Q: What does r²SCAN give for orthorhombic Cs2V2O6·H2O in Pbcm?
A: The quadrupole coupling size (H) is 0.251 MHz and the highest NQR line (H) is 0.195 MHz.

Task: estimate the r²SCAN result for CdZn4Se5 in I-4m2.
Answer: mean Bader charge (Cd) 0.80 e, mean Bader charge (Zn) 0.84 e and mean Bader charge (Se) -0.83 e